GGA-PBEsol gives ordered W0.875Mo0.125 (P-4m2) a unit-cell edge length a of 5.036 Å and a c of 5.014 Å.
GGA-PBEsol gives P replacing Sb (5-fold site) in LaCu2Sb2 (Cmme) (1 in 12) a unit-cell edge length a of 6.429 Å, a lattice constant b of 6.487 Å, a c of 9.968 Å, a mean dopant–neighbour distance over the 5 closest atoms of 2.303 Å and a relative change in volume per atom of -2.059 %.
HSE predicts that Ir replacing Mg in wurtzite MgSe (P63mc) (6.25% Ir) has a unit-cell edge length a of 4.219 Å, a c of 6.818 Å, a mean dopant–neighbour distance over the 4 closest atoms of 2.520 Å and a relative change in volume per atom of -0.404 %.
r²SCAN gives Ga substituting for In (site 1 of 4) in In2AlAs3 (P1) (1 in 12) a unit-cell edge length a of 4.194 Å, a lattice constant b of 8.392 Å, a c of 9.393 Å, a mean dopant–neighbour distance over the 4 closest atoms of 2.468 Å and a relative change in volume per atom of -1.247 %.
r²SCAN gives Zn replacing Cu in Ba2RhCu2 (R-3m) (1 in 14) a unit-cell edge length a of 4.341 Å, a c of 28.43 Å, a mean dopant–neighbour distance over the 10 closest atoms of 2.863 Å and a relative change in volume per atom of 0.371 %.
r²SCAN gives Te replacing Cd in B1 CdO (6.25% Te) a unit-cell edge length a of 4.776 Å, a mean dopant–neighbour distance over the 6 closest atoms of 2.250 Å and a relative change in volume per atom of 3.311 %.
r²SCAN predicts that Fr2PtCl6 (Fm-3m) has a unit-cell edge length a of 10.49 Å.
r²SCAN predicts that Sn replacing Si (site 6 of 7) in Si7C3Ge4 (P1) (1 in 14) has a unit-cell edge length a of 3.574 Å, a lattice constant b of 6.209 Å, a c of 10.81 Å, a mean dopant–neighbour distance over the 3 closest atoms of 2.271 Å and a relative change in volume per atom of 2.902 %.
r²SCAN gives Ti replacing vanadium in V2W3N5 (P-6m2) (1 in 8) a unit-cell edge length a of 2.820 Å, a c of 13.96 Å, a mean dopant–neighbour distance over the 6 closest atoms of 2.123 Å and a relative change in volume per atom of 0.679 %.
r²SCAN predicts that Br replacing S in O3-LiTiS2 (5.56% Br) has a unit-cell edge length a of 3.480 Å, a c of 18.47 Å, a mean dopant–neighbour distance over the 6 closest atoms of 2.757 Å and a relative change in volume per atom of 1.345 %.
r²SCAN gives Zn replacing Al (6-fold site) in Y3Ag2Al7 (C2/m) (1 in 21) a unit-cell edge length a of 9.584 Å, a lattice constant b of 5.532 Å, a c of 9.302 Å, a mean dopant–neighbour distance over the 6 closest atoms of 2.696 Å and a relative change in volume per atom of -0.242 %.
r²SCAN+D3(BJ) gives TaSn2S3Se3 (P3m1) a unit-cell edge length a of 3.640 Å and a c of 18.25 Å.